CN adsorbed on N/Ti-terminated TiN(100), surface cell area 1.07 nm² / optB88-vdW//rev-vdW-DF2 (remark: not checked against measurements) / mean formation energy per adsorbate (6.5 per nm², against CH4(g), NH3(g) and H2(g)) 2.58 eV / mean formation energy per adsorbate (8.4 per nm², against CH4(g), NH3(g) and H2(g)) 2.73 eV / mean formation energy per adsorbate (10.2 per nm², against CH4(g), NH3(g) and H2(g)) 3.04 eV / mean formation energy per adsorbate (11.2 per nm², against CH4(g), NH3(g) and H2(g)) 3.21 eV
atomic H adlayer on Si-terminated tetragonal WSi2(112), surface cell area 1.24 nm² / r²SCAN+rVV10//rev-vdW-DF2 (remark: not checked against measurements; the surface itself rearranges) / mean formation energy per adsorbate (19.3 per nm², against H2(g)) -0.16 eV
an adlayer of atomic N on Si-terminated TaSi2(10-12), 1.53 nm² cell / r²SCAN+rVV10//rev-vdW-DF2 (remark: not checked against measurements; the surface itself rearranges; at best metastable in rev-vdW-DF2; lies above a mixture of thinner and denser layers in rev-vdW-DF2; may be far too high, as forms that rebuild the surface were set aside) / mean formation energy per adsorbate (11.1 per nm², against N2(g)) -0.97 eV / mean formation energy per adsorbate (13.8 per nm², against N2(g)) -0.85 eV
adlayer of MoCp on Mo(111), surface cell area 1.55 nm² / rev-vdW-DF2 (remark: not checked against measurements) / mean formation energy per adsorbate (4.5 per nm², against Mo(s), CH4(g) and H2(g)) 4.48 eV
adlayer of atomic C on Al-terminated γ-TiAl(110), surface cell area 1.37 nm² / r²SCAN+rVV10//rev-vdW-DF2 (remark: not checked against measurements; the surface itself rearranges; the slab's lower magnetic state isn't used) / mean formation energy per adsorbate (2.2 per nm², against CH4(g) and H2(g)) 1.38 eV / mean formation energy per adsorbate (11.0 per nm², against CH4(g) and H2(g)) 1.48 eV / mean formation energy per adsorbate (11.7 per nm², against CH4(g) and H2(g)) 1.48 eV
CH-covered Si-terminated CoSi2(111), surface cell area 1.12 nm² / r²SCAN+rVV10//rev-vdW-DF2 (remark: not checked against measurements) / mean formation energy per adsorbate (0.9 per nm², against CH4(g) and H2(g)) 1.89 eV
SiF overlayer on Pt(111), surface cell area 1.29 nm² / RPBE//rev-vdW-DF2 (remark: the surface itself rearranges) / mean formation energy per adsorbate (7.0 per nm², against HF(g), SiH4(g) and H2(g)) -2.63 eV
atomic O adlayer on the Si/Ti-terminated C54-TiSi2(131) surface (a < b < c), surface cell area 1.11 nm² / RPBE//rev-vdW-DF2 (remark: not checked against measurements; the surface itself rearranges; lies above a mixture of thinner and denser layers in rev-vdW-DF2) / mean formation energy per adsorbate (13.6 per nm², against O2(g)) -3.35 eV
an adlayer of atomic O on Si-terminated Mo5Si3(110), 1.01 nm² cell / RPBE//rev-vdW-DF2 (remark: not checked against measurements) / mean formation energy per adsorbate (1.0 per nm², against O2(g)) -3.11 eV / mean formation energy per adsorbate (4.0 per nm², against O2(g)) -3.03 eV / mean formation energy per adsorbate (6.0 per nm², against O2(g)) -3.17 eV / mean formation energy per adsorbate (8.0 per nm², against O2(g)) -3.12 eV / mean formation energy per adsorbate (9.9 per nm², against O2(g)) -3.05 eV
adlayer of IrCp on Ir(211), surface cell area 1.82 nm² / RPBE//rev-vdW-DF2 (remark: not checked against measurements; lies above a mixture of thinner and denser layers in rev-vdW-DF2) / mean formation energy per adsorbate (3.8 per nm², against Ir(s), CH4(g) and H2(g)) 6.71 eV
acac adlayer on Al/Ir-terminated IrAl(110), 1.02 nm² cell, acac: acetylacetonate / optB88-vdW//rev-vdW-DF2 (remark: not checked against measurements; the surface itself rearranges) / mean formation energy per adsorbate (2.9 per nm², against CH4(g), H2O(g) and H2(g)) 3.66 eV
SiH adsorbate layer on the Si termination of TiSi(210) (axis convention b < c < a), surface cell area 0.97 nm² / r²SCAN+rVV10//rev-vdW-DF2 (remark: not checked against measurements) / mean formation energy per adsorbate (14.4 per nm², against SiH4(g) and H2(g)) -0.19 eV / mean formation energy per adsorbate (15.4 per nm², against SiH4(g) and H2(g)) -0.08 eV
adsorbed layer of C atoms on Hf/N-terminated HfN(100), surface cell area 1.03 nm² / rev-vdW-DF2 (remark: not checked against measurements; the program warned about an electronic state) / mean formation energy per adsorbate (1.0 per nm², against CH4(g) and H2(g)) 2.64 eV / mean formation energy per adsorbate (3.9 per nm², against CH4(g) and H2(g)) 2.49 eV / mean formation energy per adsorbate (5.8 per nm², against CH4(g) and H2(g)) 2.73 eV
CHC overlayer on Rh(211), surface cell area 1.07 nm² / RPBE//rev-vdW-DF2 / mean formation energy per adsorbate (7.5 per nm², against CH4(g) and H2(g)) 3.13 eV
an adlayer of atomic C on Ni-terminated δ-Ni2Si(100) (axes b < a < c), 1.05 nm² cell / RPBE//rev-vdW-DF2 (remark: not checked against measurements) / mean formation energy per adsorbate (1.0 per nm², against CH4(g) and H2(g)) 2.81 eV
O/Ru(10-11) adlayer system with atomic O, surface cell area 0.93 nm² / r²SCAN+rVV10//rev-vdW-DF2 (remark: the surface itself rearranges; a forced packing, past saturation) / mean formation energy per adsorbate (16.2 per nm², against O2(g)) -2.05 eV
adlayer of MoCp on Si-terminated Mo3Si(110), surface cell area 2.03 nm² / rev-vdW-DF2 (remark: not checked against measurements) / mean formation energy per adsorbate (3.9 per nm², against Mo(s), CH4(g) and H2(g)) 4.97 eV
an adlayer of MoCp on Si-terminated hexagonal MoSi2(10-11), 1.07 nm² cell / r²SCAN+rVV10//rev-vdW-DF2 (remark: not checked against measurements; the surface itself rearranges; may be far too high, as forms that rebuild the surface were set aside) / mean formation energy per adsorbate (5.6 per nm², against Mo(s), CH4(g) and H2(g)) 6.36 eV
atomic Al adsorbed on Al/Rh-terminated RhAl(110), surface cell area 1.01 nm² / r²SCAN+rVV10//rev-vdW-DF2 (remark: not checked against measurements) / mean formation energy per adsorbate (1.0 per nm², against Al(s)) -0.55 eV / mean formation energy per adsorbate (4.0 per nm², against Al(s)) -0.48 eV / mean formation energy per adsorbate (11.9 per nm², against Al(s)) -0.43 eV / mean formation energy per adsorbate (13.8 per nm², against Al(s)) -0.40 eV / mean formation energy per adsorbate (15.8 per nm², against Al(s)) -0.39 eV
an adlayer of atomic Ti on Al-terminated Al3Ti(110), 1.4 nm² cell / optB88-vdW//rev-vdW-DF2 (remark: not checked against measurements; the surface itself rearranges; the program warned about an electronic state) / mean formation energy per adsorbate (17.1 per nm², against Ti(s)) 0.27 eV / mean formation energy per adsorbate (17.9 per nm², against Ti(s)) 0.27 eV
an adlayer of atomic O on Ni/Si-terminated NiSi(010) (axes b < a < c), 1.16 nm² cell / rev-vdW-DF2 (remark: not checked against measurements; the surface itself rearranges; at best metastable in rev-vdW-DF2; may be far too high, as forms that rebuild the surface were set aside) / mean formation energy per adsorbate (17.3 per nm², against O2(g)) -3.16 eV
layer of adsorbed C5H7O2 on a Cu(111) slab, 0.9 nm² cell, acac: acetylacetonate / rev-vdW-DF2 (remark: not checked against measurements) / mean formation energy per adsorbate (1.1 per nm², against CH4(g), H2O(g) and H2(g)) 5.02 eV / mean formation energy per adsorbate (2.2 per nm², against CH4(g), H2O(g) and H2(g)) 4.93 eV / mean formation energy per adsorbate (3.3 per nm², against CH4(g), H2O(g) and H2(g)) 5.03 eV / mean formation energy per adsorbate (4.4 per nm², against CH4(g), H2O(g) and H2(g)) 5.29 eV / mean formation energy per adsorbate (5.5 per nm², against CH4(g), H2O(g) and H2(g)) 5.81 eV
OH-covered Al-terminated RuAl(100), surface cell area 1.07 nm² / RPBE//rev-vdW-DF2 (remark: not checked against measurements; at best metastable in rev-vdW-DF2; lies above a mixture of thinner and denser layers in rev-vdW-DF2) / mean formation energy per adsorbate (15.8 per nm², against H2O(g) and H2(g)) -0.56 eV
CN adsorbed on Al/Sc-terminated Al3Sc(111), surface cell area 1.16 nm² / optB88-vdW//rev-vdW-DF2 (remark: not checked against measurements; lies above a mixture of thinner and denser layers in rev-vdW-DF2) / mean formation energy per adsorbate (3.4 per nm², against CH4(g), NH3(g) and H2(g)) 1.92 eV
adlayer of HfCp on Si-terminated HfSi(210) (axes b < c < a), surface cell area 1.07 nm² / optB88-vdW//rev-vdW-DF2 (remark: not checked against measurements) / mean formation energy per adsorbate (0.9 per nm², against Hf(s), CH4(g) and H2(g)) 4.39 eV / mean formation energy per adsorbate (2.8 per nm², against Hf(s), CH4(g) and H2(g)) 4.16 eV / mean formation energy per adsorbate (3.7 per nm², against Hf(s), CH4(g) and H2(g)) 4.18 eV / mean formation energy per adsorbate (4.7 per nm², against Hf(s), CH4(g) and H2(g)) 4.57 eV
CH-covered Si-terminated NiSi2(111), surface cell area 1.15 nm² / RPBE//rev-vdW-DF2 (remark: not checked against measurements; the surface itself rearranges) / mean formation energy per adsorbate (5.2 per nm², against CH4(g) and H2(g)) 1.95 eV / mean formation energy per adsorbate (9.5 per nm², against CH4(g) and H2(g)) 2.01 eV / mean formation energy per adsorbate (10.4 per nm², against CH4(g) and H2(g)) 2.13 eV
CH3C* adlayer on β-Mo2N(001) (Mo/N termination), surface cell area 1.08 nm² / optB88-vdW//rev-vdW-DF2 (remark: not checked against measurements) / mean formation energy per adsorbate (7.4 per nm², against CH4(g) and H2(g)) 1.75 eV / mean formation energy per adsorbate (8.3 per nm², against CH4(g) and H2(g)) 1.92 eV / mean formation energy per adsorbate (9.3 per nm², against CH4(g) and H2(g)) 2.03 eV
(CH3)3CN overlayer on W(110), surface cell area 1.78 nm² / rev-vdW-DF2 (remark: not checked against measurements; the surface itself rearranges; a forced packing, past saturation) / mean formation energy per adsorbate (4.5 per nm², against CH4(g), NH3(g) and H2(g)) 1.75 eV / mean formation energy per adsorbate (5.1 per nm², against CH4(g), NH3(g) and H2(g)) 2.39 eV
adlayer of iPr-amd on Al/Ni-terminated NiAl(110), 1.64 nm² cell, iPr-amd: N,N'-diisopropylacetamidinate / optB88-vdW//rev-vdW-DF2 (remark: not checked against measurements; a forced packing, past saturation) / mean formation energy per adsorbate (2.4 per nm², against CH4(g), NH3(g) and H2(g)) 6.29 eV
an adlayer of SiCl on Co(0001), 0.85 nm² cell / optB88-vdW//rev-vdW-DF2 (remark: not checked against measurements; at best metastable in rev-vdW-DF2; a forced packing, past saturation) / mean formation energy per adsorbate (11.8 per nm², against SiH4(g), HCl(g) and H2(g)) -1.29 eV / mean formation energy per adsorbate (12.9 per nm², against SiH4(g), HCl(g) and H2(g)) -0.86 eV
adlayer of IrCp on Si-terminated IrSi(011) (axes b < a < c), surface cell area 1.57 nm² / r²SCAN+rVV10//rev-vdW-DF2 (remark: not checked against measurements) / mean formation energy per adsorbate (4.4 per nm², against Ir(s), CH4(g) and H2(g)) 6.17 eV
an adlayer of atomic Al on Al-terminated Ni2Al3(10-11), 1.21 nm² cell / optB88-vdW//rev-vdW-DF2 (remark: not checked against measurements) / mean formation energy per adsorbate (0.8 per nm², against Al(s)) -0.17 eV / mean formation energy per adsorbate (2.5 per nm², against Al(s)) -0.21 eV / mean formation energy per adsorbate (4.1 per nm², against Al(s)) -0.16 eV